Calculations on Ca on Al's site next to Mg on Al's site in wurtzite AlN [P63mc] (charge -1, spin 1/2, about Cs symmetry, nucleus: Al with 4 N at 1.86 to 1.89 Å, 1.86 Å from the atom with the most spin, mean of 2 alike) with HSE06 (remark: the isotropic part lacks core polarization) yield a ²⁷Al isotropic hyperfine coupling constant of -29.2 MHz and a b(²⁷Al) = (A_∥ − A_iso)/2 of 0.99 MHz.